We ran PET-OMAD-S (machine-learned potential) on cubic Ga4Cd3ZnMg4 [P-43m, cubic] and found that its bulk modulus is 48 GPa.
We ran DFT (r2SCAN) on tetragonal NiLa2O2 [I4/mmm, tetragonal] and found that its volume is 20 Å³/atom.
We ran DFT-PBEsol on orthorhombic SnGaAu2Sr [Imm2, orthorhombic] and found that its lowest optical phonon at the zone centre (negative if imaginary) is 43.77 cm⁻¹.
When orthorhombic InWO4 [Cmmm, orthorhombic] (+3% equibiaxial strain in (001), other strain components zero) is calculated with hybrid DFT (HSE06) (remark: doubtful: the k-mesh, or the interpolation on it, may be too coarse), the density of states within about 0.2 eV of the Fermi level is 0.094 states/eV per atom.